We ran EAM (force field) on Ti2Al3Pt3 [R-3m] (1 + 1 superlattice) and found that its GH is 41.24 GPa, its VRH-averaged elastic modulus E is 113.7 GPa, its polycrystalline Poisson's ratio ν (Hill average) is 0.378, its aggregate compressional wave velocity VP is 4.589 km/s, its polycrystalline shear wave velocity is 2.032 km/s and its Debye temperature from elastic wave velocities is 271.9 K.
We ran MACE-MPA-0 (machine-learned potential) on LaBrClI [P1̄, no. 2] (2/2 SL) and found that its GH is 12.84 GPa, its VRH-averaged elastic modulus E is 32.54 GPa, its polycrystalline Poisson's ratio ν (Hill average) is 0.267, its aggregate compressional wave velocity VP is 2.909 km/s, its polycrystalline shear wave velocity is 1.641 km/s and its Debye temperature from elastic wave velocities is 169.1 K.
When Ba₄Sr₆PdPt [Pmmm, no. 47] (1/1 SL) is calculated with MACE-MPA-0 (machine-learned potential), the GH is 8.06 GPa, the VRH-averaged elastic modulus E is 20.42 GPa, the polycrystalline Poisson's ratio ν (Hill average) is 0.266, the aggregate compressional wave velocity VP is 2.576 km/s, the polycrystalline shear wave velocity is 1.454 km/s and the Debye temperature from elastic wave velocities is 130.7 K.
When GaAlSeS [P3m1] is calculated with SevenNet-0+D3(BJ) (machine-learned potential), the GH is 13.63 GPa, the VRH-averaged elastic modulus E is 34.48 GPa, the elastic constant C11 is 77.37 GPa, the elastic constant C12 is 28.93 GPa, the elastic constant C13 is 2.20 GPa and the elastic constant C33 is 31.52 GPa.
When Zn₂Si [Fm3̄m, no. 225] is calculated with PET-OMat-S (machine-learned potential), the GH is 15.76 GPa, the VRH-averaged elastic modulus E is 43.95 GPa, the elastic constant C11 is 84.18 GPa, the elastic constant C12 is 61.52 GPa, the elastic constant C44 is 19.66 GPa and the maximum zone-centre vibrational frequency of the computational cell is 218.2 cm^-1.
We ran PET-MAD-S 1.6 (machine-learned potential) on Ba2ScBiN6 [P4/mmm] (1 + 1 superlattice) and found that its GH is 27.11 GPa, its VRH-averaged elastic modulus E is 75.22 GPa and its polycrystalline Poisson's ratio ν (Hill average) is 0.387.
We ran MACE-MPA-0 (machine-learned potential) on Co6AlGa [P4/nmm] (2 + 2 superlattice) and found that its GH is 64.85 GPa, its VRH-averaged elastic modulus E is 172.9 GPa, its polycrystalline Poisson's ratio ν (Hill average) is 0.333, its aggregate compressional wave velocity VP is 5.648 km/s, its polycrystalline shear wave velocity is 2.827 km/s and its Debye temperature from elastic wave velocities is 418.0 K.
We ran PET-OMat-S (machine-learned potential) on Ag₂AlInSe₄ [Pm, no. 6] (1/1 SL) and found that its GH is 13.14 GPa, its VRH-averaged elastic modulus E is 35.64 GPa, its maximum zone-centre vibrational frequency of the computational cell is 390.6 cm^-1, its polycrystalline Poisson's ratio ν (Hill average) is 0.356, its aggregate compressional wave velocity VP is 3.405 km/s and its polycrystalline shear wave velocity is 1.610 km/s.
We ran PET-OMat-S (machine-learned potential) on NbMoC₂ [P6₃/mmc, no. 194] and found that its GH is 165.2 GPa, its VRH-averaged elastic modulus E is 420.9 GPa, its elastic constant C11 is 503.0 GPa, its elastic constant C12 is 191.1 GPa, its elastic constant C13 is 182.4 GPa and its elastic constant C33 is 701.0 GPa.
We ran PET-MAD-S 1.6 (machine-learned potential) on Hf₄GaGe [P4/mbm, no. 127] (2/2 SL) and found that its GH is 73.98 GPa, its VRH-averaged elastic modulus E is 181.7 GPa, its polycrystalline Poisson's ratio ν (Hill average) is 0.228, its aggregate compressional wave velocity VP is 4.136 km/s, its polycrystalline shear wave velocity is 2.455 km/s and its Debye temperature from elastic wave velocities is 301.7 K.
We ran PET-MAD-S 1.6 (machine-learned potential) on Ba2HgSn [P4/mmm] and found that its GH is 26.48 GPa, its VRH-averaged elastic modulus E is 62.93 GPa, its elastic constant C11 is 71.98 GPa, its elastic constant C12 is 16.60 GPa, its elastic constant C13 is 14.66 GPa and its elastic constant C33 is 67.27 GPa.
When LiIr₂Sn₂ [Pmmn, no. 59] is calculated with MACE-MPA-0 (machine-learned potential), the GH is 38.75 GPa, the VRH-averaged elastic modulus E is 104.1 GPa, the maximum zone-centre vibrational frequency of the computational cell is 401.1 cm^-1, the polycrystalline Poisson's ratio ν (Hill average) is 0.343, the aggregate compressional wave velocity VP is 3.780 km/s and the polycrystalline shear wave velocity is 1.848 km/s.